First-principles data

CaMgB$_4$ [#191] by r²SCAN → solar absorption efficiency of a flat surface 44 %, plasmonic FOM (−Re ε/Im ε) at 633 nm 0.64, reflectivity at 633 nm 52 %, luminous transmittance in daylight (10 nm film) 60 %, ΔR between polarizations at 633 nm 6 points
Ba$_2$PdBi$_4$ [#38] by r2SCAN with spin-orbit coupling → r2SCAN average energy separation of spin-split bands at the Fermi level 151 meV